At the RPBE//rev-vdW-DF2 level, the dissociation of adsorbed WO2Cl2 into adsorbed WO2Cl and Cl on H-covered, Si-terminated tetragonal WSi2(112) (7.2 H nm⁻²) (lateral cell area: 1.24 nm²) (remark: the saddle has no imaginary mode on a rigid slab; the layer rearranges into a higher form than its reference, and a lower one may exist) shows a transition-state energy relative to the gas-phase reactant of -0.51 eV and a difference in gas-referenced transition-state energy between the covered and clean surfaces (covered − clean) of 0.47 eV.
According to r2SCAN+rVV10, a Re(Sb) center in rhombohedral Sb2Te3 has a Q_Bader(Re), q = +1 of 0.50 e, a Q_Bader(Re), q = 0 of 0.40 e and a Q_Bader(Re), q = -1 of 0.30 e.
At the r2SCAN+rVV10 level, a shorted capacitor of polar (Pca21) Hf0.5Zr0.5O2 (001) on Ti-ended TiN(111) and under RuAl(110) (8 cation planes thick, ordered alloy, rock-salt TiN and CsCl-type RuAl strained to fit the film, abrupt single-domain model, polarization counted from cubic fluorite, at the top electrode) (remark: this method missed its lab check; includes any change in the interface's bonding) shows an electron barrier change ΔΦ_n upon polarization switching (away from the electrode minus toward it) of -0.33 eV and an eff. screening length of -0.028 Å.
At the HSE06 level, La+P co-substituted HfO2 with the tetragonal P42/nmc structure (cation-site fractions: 3.12% La, 3.12% P) (unstressed, disorder represented by a single Hf30LaPO64 quasirandom cell) (remark: not checked against measurements; the tetragonal cell is distorted, and is tetragonal only on average) shows a mean electronic dielectric constant of 4.37.
According to B3LYP-D4/C-PCM, the first transition state in the aqueous cleavage of the Si-H bond of Si(OH)-H on an edge of a ten-atom cage cut from silicon and capped with H, as on a (100) face (a cluster model of silicon) by OH⁻ with N(CH3)4⁺ (3 further explicit waters, etchant at 1 mol/L, its parts already together, associative path; at this point: Si-O forms) has a Si–H(leaving group) distance of 1.510 Å, a magnitude of the imaginary wavenumber of 78 1/cm, a d(Si–O) of the forming bond of 2.542 Å and an angle between the incoming and leaving groups at the reaction center of 171 °.
At the DD-r2SCAN level, a C(Si) center in beta-Si3N4 [P63/m, hexagonal] (total spin moment of 0 μB in the -2 charge state and 1 μB in the -3 charge state) (remark: one charge is never the lowest (negative U); other motions may carry the capture; one vibration describes it poorly; the carrier changes its orbital on the way; from an extrapolated curve; such barriers missed their lab check, and real ones can be far lower) shows a nonradiative hole capture barrier in the Marcus approximation, charge state -3 before capture of 1.05 eV.
At the transition-state theory with Eckart tunneling on ωB97M-V//ωB97X-D3(BJ) level, the gas-phase reaction of IrCl3 with Si2H6 giving the oxidative-addition product Ir(SiH3)2Cl3 (remark: this method missed its lab check on rates; in ωB97M-V at 300 °C it's limited by collisions, so only an upper bound; needs a change of spin, so may be far slower; overstated, as the saddle lies below the reactants; may be far slower at low pressure; strong spin-orbit coupling is left out) shows a base-10 logarithm of the bimolecular rate constant in cm³ molecule⁻¹ s⁻¹ for the triplet path at 100 °C in the high-pressure limit of -9.5, a base-10 logarithm of the bimolecular rate constant in cm³ molecule⁻¹ s⁻¹ for the triplet path at 200 °C in the high-pressure limit of -9.5, a base-10 logarithm of the bimolecular rate constant in cm³ molecule⁻¹ s⁻¹ for the triplet path at 300 °C in the high-pressure limit of -9.4 and a base-10 logarithm of the bimolecular rate constant in cm³ molecule⁻¹ s⁻¹ for the triplet path at 400 °C in the high-pressure limit of -9.4.
At the r2SCAN+rVV10 level, a single Pd adatom on Au(111) (remark: this method missed its lab check on metal adatoms) shows an adsorption energy referenced to the isolated gas-phase atom (negative if bound) of -3.310 eV.
According to TASK on r2SCAN geometries, InSb (F-43m) at a substitutional Sn doping level of 4.5×10²⁰ cm⁻³ (In-site dopant fraction x = 3.12%) (non-SOC calculation, ordered array of charge-neutral dopants, undoped r2SCAN+rVV10 cell parameters) (remark: the same calculation in HSE06 missed its lab check) has a calculated band-gap change ΔE_g for jellium electron doping of the pure host to the same carrier concentration of -0.009 eV.
According to LAK with a full core hole on r2SCAN geometries, an O atom (neighbours Ga at 1.80 Å (which has 4 O), Ga at 1.90 Å (5 O), In at 2.18 Å (6 O)) in non-crystalline In-Ga oxide of metal composition In:Ga = 1:5 (pristine, quenched model 4, 1 eV broadening, energies calibrated against the measured ZnO peak) (remark: such values missed their lab check; a learned potential made the glass) has an O K-edge onset energy (σ = 0.25 Mb) of 532.55 eV, an O K-edge absorption centroid position in the 528–548 eV window of 538.66 eV, a position of the 1st of 3 absorption peaks at the O K edge of 535.2 eV, an O K-edge photoabsorption peak location (no. 2 of 3) of 542.0 eV and an energy of the 3rd of 3 peaks in the O K-edge XAS spectrum of 546.2 eV.
At the ωB97M-V//r2SCAN+rVV10 level, the reaction Zr(tfac)3* + F* + Htfac(g) → Zr(tfac)4* + HF(g) (tfac = trifluoroacetylacetonate) at a top Zr atom (originally bonded to 6 F) on β-phase ZrF4(100) (A = 1.54 nm² per surface cell) (remark: not checked against measurements; a state may be metastable; crowded by its periodic images) shows a reaction energy of the ligand uptake step of 0.70 eV.
According to ωB97X-D3(BJ), the reactant complex of the gas-phase oxidative addition Ru(dmbd)(CO)2 + PH3 → RuH(dmbd)(PH2)(CO)2 (singlet; dmbd: 2,3-dimethylbutadiene) has an entropy relative to the separated reactants at 298 K and 1 bar of -169.5 J/(mol K) and a Hirshfeld charge of the first reactant fragment of -0.13 e.
At the r2SCAN molecular dynamics level, one impact of a neutral 50 eV Ar atom on tetragonal α-cristobalite SiO2(101) with single silanols (4.9 per square nanometre) and 2.5 added HF per square nanometre (impacting along the normal, with in-plane distances of 1.30 Å from O (1.1 Å below the surface top) and 0.26 Å from Si (2.1 Å below the surface top), at 0 K) (remark: not checked against measurements; a longer run might end differently; one trajectory, not a mean) shows a count of broken slab bonds among the remaining atoms after relaxation of 1 and a bond formation count in the slab between the remaining atoms, after relaxing of 1.
According to RPBE//rev-vdW-DF2, the reaction Si3H8* → SiH3SiH2* + SiH3* on Co/Si-terminated CoSi(100) precovered with 2.6 acac per nm² (1.56 nm² cell, acac: acetylacetonate) (remark: the clean surface's cell may differ in width) has a difference in gas-referenced transition-state energy between the covered and clean surfaces (covered − clean) of 2.47 eV.
According to HSE06, V_O–N complex near the a-SiO2/a-InGaZnO4 interface (d_int = 5.6 Å (in a-SiO2, from interface #1)) (remark: one site in one model; a lower state of another sort isn't counted; the passivant doesn't stay bonded at the defect; includes a wider rearrangement of the stack; an unsure charge correction; its depth differs with its charge; not checked against measurements) has an energy gain on capture of a free N atom (positive if bound), Fermi level at the a-InGaZnO4 valence band maximum of 2.36 eV.
According to PBEsol on r2SCAN geometries, the Ga recoil in cubic GaSb [F-43m, cubic] (struck atom bonded to 4 Sb, 15.7 eV transferred, single event, 144 atoms per cell, 0 K, initial momentum along [-1 -0.72 0.65], 11° off the direction to a bonded atom, Sb lying 2.6 Å downrange at a lateral offset of 0.5 Å) (remark: not checked against measurements) has a total formation energy of the relaxed residual defects of 4.83 eV.
According to r2SCAN, an O atom (bonded to 4 In; 2.90 Å from the defect) at an O vacancy holding one H (charge +1; as H on metal; the missing O was bonded to 3 In and 1 Zn; nearest metals In at 2.2 Å, In at 2.3 Å, Zn at 2.5 Å, In at 2.6 Å and Ga at 3.3 Å) in amorphous 4:1:1 indium-gallium-zinc oxide (remark: such values missed their lab check; a learned potential made the glass) has an oxygen-17 quadrupolar coupling C_Q of -1.60 MHz and an asymmetry parameter of the nuclear quadrupole interaction of 0.86.
At the HSE06 level, the Li(Ga)–Be(Ga) center in beta-Ga2O3 [C2/m, monoclinic] (charge -2, spin 1/2, on the Ga site with 4 O at a mean 1.84 Å and the Ga site with 6 O at a mean 2.00 Å, about C1 symmetry, nucleus: Ga with 4 O at 1.81 to 1.86 Å, 3.37 Å from the atom with the most spin) shows a ⁶⁹Ga quadrupole coupling constant of -20.0 MHz, a nuclear quadrupole coupling asymmetry η of 0.62, an atomic spin population (Voronoi partitioning) of -0.001 electrons and a PAW-sphere p spin population of the atom of -0.001 electrons.
At the optB88-vdW//rev-vdW-DF2 level, breakdown of SiI3CH3 already adsorbed on Si/Ti-terminated Ti5Si3(0001) into CH3* and SiI3* (remark: not checked against measurements; the program warned about an electronic state) shows a surface reaction energy ΔE, each adsorbate in its own cell of -2.37 eV.
At the r2SCAN with semicore states level, an O atom (bonded to 2 In and 2 Ga at 1.92 to 2.52 Å) in non-crystalline In-Ga oxide of metal composition In:Ga = 2:1 (pristine, quenched model 6) (remark: such values missed their lab check; a learned potential made the glass) shows an oxygen-17 quadrupolar coupling C_Q of 3.00 MHz.
At the HSE06 level, V_O–Cl complex near the a-La2O3/a-SiO2 interface (d_int = 1.8 Å (in a-La2O3, from interface #1)) (remark: one site in one model; the defect moves or rebonds away from this site; a lower structure may be missing; includes a wider rearrangement of the stack; not checked against measurements) shows an energy gain on capture of a free Cl atom (positive if bound), Fermi level at the a-La2O3 valence band maximum of 1.01 eV and an energy required to remove the Cl atom to a free atom, with the Fermi level at midgap of amorphous La2O3 of 3.38 eV.
At the optB88-vdW//rev-vdW-DF2 level, HCHO* → HCO* + H* on the N-terminated ε-TaN(10-11) surface (remark: the same calculation in rev-vdW-DF2 missed its lab check) shows a forward activation barrier from the adsorbed reactant of 0.63 eV and a transition-state energy relative to the gas-phase reactant of -2.58 eV.
According to r2SCAN+rVV10, the reaction Si-Si + HCl → Si-Cl + H-Si of one molecule with one Si-Si bond in Si-rich a-SiN:H with 13 at.% H (Si52N56H16 model) (reaction at one typical bond 2.28 Å long, with 2 N and 2 Si around the attacked silicon and 2 N and 2 Si around the outgoing one, whose remaining bonds lie 86°, 102° and 119° from the reacting bond) (remark: not checked against measurements; the glass is a bond-switching model) has an energy of the molecular precursor state relative to the gas-phase molecule plus the empty glass of 0.23 eV.
At the RPBE on r2SCAN geometries level, vacancy-assisted Sn migration in tetragonal Ti2CN [I41/amd, tetragonal] (alloy with ordered site occupancy, diffusing atom at a Ti lattice site, forming a pair with a missing Ti atom) (remark: the same calculation in r2SCAN missed its lab check; diffusion in real samples may be far faster) shows an E_a for diffusion, equilibrium c_v, vs. bulk Ti of 8.95 eV.